First-principles data

## BHOC(CF3)(CHC(CF3)(O))(a) → BOC(CF3)(CHC(CF3)(O))(a) + H(a) on rhodium(211)
harmonic transition-state theory on optB88-vdW//rev-vdW-DF2 results
remark: the same calculation in rev-vdW-DF2 missed its lab check on barriers
log₁₀ of the forward rate constant kf (s⁻¹) at 200 °C: 12.0
log₁₀ of the forward rate constant kf (s⁻¹) at 300 °C: 12.2
log₁₀ of the forward rate constant kf (s⁻¹) at 400 °C: 12.3
base-10 logarithm of the per-site reverse rate constant in s⁻¹ at 300 °C and unit coverages: 5.9

## reaction Ru(dmbd)* → Ru(CH3C(CH2)C(CH2)CH2)* + H* on Ru(10-15), dmbd: 2,3-dimethylbutadiene
harmonic transition-state theory on RPBE//rev-vdW-DF2 results
remark: the barrier may be too low, as DFT didn't follow the whole path
log₁₀ of the forward rate constant kf (s⁻¹) at 200 °C: 9.4
log₁₀ of the forward rate constant kf (s⁻¹) at 300 °C: 10.1
log₁₀ of the forward rate constant kf (s⁻¹) at 400 °C: 10.5
base-10 logarithm of the per-site reverse rate constant in s⁻¹ at 300 °C and unit coverages: 5.3

## reaction Ni(EtCp)* + H* → Ni* + EtCpH* on Si-terminated NiSi2(111), EtCpH: 1-ethylcyclopentadiene
harmonic transition-state theory on RPBE//rev-vdW-DF2 results
remark: the path may rise further; only an estimate, as no saddle converged
base-10 logarithm of the per-site forward rate constant in s⁻¹ at 200 °C and unit coverages: 0.2
base-10 logarithm of the per-site forward rate constant in s⁻¹ at 300 °C and unit coverages: 2.5
base-10 logarithm of the per-site forward rate constant in s⁻¹ at 400 °C and unit coverages: 4.1
base-10 logarithm of the per-site reverse rate constant in s⁻¹ at 300 °C and unit coverages: 5.0

## cyclo[CCHCH(O)CHCHCH]* → CHCHCHCCHCHO* on Ir(111)
harmonic transition-state theory on r²SCAN+rVV10//rev-vdW-DF2 results
remark: the same calculation in rev-vdW-DF2 missed its lab check on barriers
log₁₀ of the forward rate constant kf (s⁻¹) at 200 °C: 2.2
log₁₀ of the forward rate constant kf (s⁻¹) at 300 °C: 4.3
log₁₀ of the forward rate constant kf (s⁻¹) at 400 °C: 5.7
base-10 logarithm of the reverse reaction rate constant in s⁻¹ at 300 °C: -2.2

## reaction Al(acac)(CH3)2* → Al(CH3)2* + acac* on Mo(111), acac: acetylacetonate
harmonic transition-state theory on r²SCAN+rVV10//rev-vdW-DF2 results
remark: the same calculation in rev-vdW-DF2 missed its lab check on barriers; the barrier may be far too high, as the path may not begin at the reactant's lowest pose
log₁₀ of the forward rate constant kf (s⁻¹) at 200 °C: 7.7
log₁₀ of the forward rate constant kf (s⁻¹) at 300 °C: 8.6
log₁₀ of the forward rate constant kf (s⁻¹) at 400 °C: 9.2
base-10 logarithm of the per-site reverse rate constant in s⁻¹ at 300 °C and unit coverages: 4.3
log10 of the reactive sticking coefficient at 300 °C: 0.0

## dissociation of adsorbed Mo(NH)F into adsorbed MoNF and H on Mo/N-terminated β-Mo2N(001)
harmonic transition-state theory on RPBE//rev-vdW-DF2 results
log₁₀ of the forward rate constant kf (s⁻¹) at 200 °C: 2.0
log₁₀ of the forward rate constant kf (s⁻¹) at 300 °C: 4.0
log₁₀ of the forward rate constant kf (s⁻¹) at 400 °C: 5.4
base-10 logarithm of the per-site reverse rate constant in s⁻¹ at 300 °C and unit coverages: 3.4

## the reaction Ti(HCl)(NH2)Cl* → Ti(NH2)Cl* + HCl* on N/Ti-terminated TiN(100)
harmonic transition-state theory on optB88-vdW//rev-vdW-DF2 results
remark: the same calculation in rev-vdW-DF2 missed its lab check on barriers; freeing the products takes more than this barrier; a reactant or product has no intact minimum; further bonds break past the saddle
log₁₀ of the forward rate constant kf (s⁻¹) at 200 °C: 12.3
log₁₀ of the forward rate constant kf (s⁻¹) at 300 °C: 12.3
log₁₀ of the forward rate constant kf (s⁻¹) at 400 °C: 12.4

## the reaction SiH3CH3* → CH3* + SiH3* on Si-terminated C54-TiSi2(111)
harmonic transition-state theory on optB88-vdW//rev-vdW-DF2 results
remark: the same calculation in rev-vdW-DF2 missed its lab check on barriers
log₁₀ of the forward rate constant kf (s⁻¹) at 200 °C: 2.4
log₁₀ of the forward rate constant kf (s⁻¹) at 300 °C: 4.0
log₁₀ of the forward rate constant kf (s⁻¹) at 400 °C: 5.2
base-10 logarithm of the per-site reverse rate constant in s⁻¹ at 300 °C and unit coverages: 5.9
log10 of the reactive sticking coefficient at 300 °C: -8.2

## reaction MoF6* + H* → MoF5* + HF* on Si-terminated tetragonal MoSi2(112) precovered with 7.3 H per nm², supercell area of 1.24 nm²
harmonic transition-state theory on RPBE//rev-vdW-DF2 results
remark: the surface itself rearranges; the layer rearranges into a higher form than its reference, and a lower one may exist; a ligand has nearly left the adsorbed molecule; a lower path, on which other bonds change too, may exist; may be too fast, as any rise to the separated fragments isn't counted
base-10 logarithm of the per-site forward rate constant in s⁻¹ at 200 °C and unit coverages: -6.7
base-10 logarithm of the per-site forward rate constant in s⁻¹ at 300 °C and unit coverages: -3.1
base-10 logarithm of the per-site forward rate constant in s⁻¹ at 400 °C and unit coverages: -0.6

## splitting of surface-bound Sc(CH3CH(CH2)CH3)Cl2 into ScCl2 and CH3CH(CH2)CH3 adsorbates on the aluminum/scandium-terminated (111) face of Al3Sc
harmonic transition-state theory on optB88-vdW//rev-vdW-DF2 results
remark: the same calculation in rev-vdW-DF2 missed its lab check on barriers; an earlier saddle may be higher
log₁₀ of the forward rate constant kf (s⁻¹) at 200 °C: 9.5
log₁₀ of the forward rate constant kf (s⁻¹) at 300 °C: 9.9
log₁₀ of the forward rate constant kf (s⁻¹) at 400 °C: 10.3
base-10 logarithm of the per-site reverse rate constant in s⁻¹ at 300 °C and unit coverages: 11.9

## the reaction Al(iPr-amd)(CH3)* → Al(CH3)* + iPr-amd* on Cu(111), iPr-amd: N,N'-diisopropylacetamidinate
harmonic transition-state theory on optB88-vdW//rev-vdW-DF2 results
remark: the same calculation in rev-vdW-DF2 missed its lab check on barriers; the saddle has no imaginary mode on a rigid slab
log₁₀ of the forward rate constant kf (s⁻¹) at 200 °C: -2.1
log₁₀ of the forward rate constant kf (s⁻¹) at 300 °C: 0.3
log₁₀ of the forward rate constant kf (s⁻¹) at 400 °C: 2.1
base-10 logarithm of the per-site reverse rate constant in s⁻¹ at 300 °C and unit coverages: 9.9

## acac-release step BH2OC(CH3)(CHC(CH3)(O))* ⟶ acac* + BH2* at the Ni(111) surface, acac: acetylacetonate
harmonic transition-state theory on RPBE//rev-vdW-DF2 results
remark: the reactant is unbound in this method, so this means little
log₁₀ of the forward rate constant kf (s⁻¹) at 200 °C: 5.3
log₁₀ of the forward rate constant kf (s⁻¹) at 300 °C: 6.7
log₁₀ of the forward rate constant kf (s⁻¹) at 400 °C: 7.7

## the reaction CH2N* → HCN* + H* on Al/Ni-terminated NiAl(110)
harmonic transition-state theory on r²SCAN+rVV10//rev-vdW-DF2 results
remark: the same calculation in rev-vdW-DF2 missed its lab check on barriers
log₁₀ of the forward rate constant kf (s⁻¹) at 200 °C: 1.6
log₁₀ of the forward rate constant kf (s⁻¹) at 300 °C: 3.7
log₁₀ of the forward rate constant kf (s⁻¹) at 400 °C: 5.1
base-10 logarithm of the per-site reverse rate constant in s⁻¹ at 300 °C and unit coverages: 4.5

## Al(C2H5)3 + TaF5 → Al(C2H5)3F + TaF4 reaction with all species adsorbed on Al-terminated Al3Ta(110)
harmonic transition-state theory on r²SCAN+rVV10//rev-vdW-DF2 results
remark: the same calculation in rev-vdW-DF2 missed its lab check on barriers; only an estimate, as no saddle converged; further bonds break past the saddle
base-10 logarithm of the per-site forward rate constant in s⁻¹ at 200 °C and unit coverages: 11.3
base-10 logarithm of the per-site forward rate constant in s⁻¹ at 300 °C and unit coverages: 11.6
base-10 logarithm of the per-site forward rate constant in s⁻¹ at 400 °C and unit coverages: 11.8
base-10 logarithm of the per-site reverse rate constant in s⁻¹ at 300 °C and unit coverages: 9.4

## cleavage of hydrogen from surface-bound CH2CHC, with CHCHC and H both staying adsorbed, on Al3Ti(110) terminated by aluminum
harmonic transition-state theory on RPBE//rev-vdW-DF2 results
log₁₀ of the forward rate constant kf (s⁻¹) at 200 °C: 0.2
log₁₀ of the forward rate constant kf (s⁻¹) at 300 °C: 2.6
log₁₀ of the forward rate constant kf (s⁻¹) at 400 °C: 4.2
base-10 logarithm of the per-site reverse rate constant in s⁻¹ at 300 °C and unit coverages: 5.4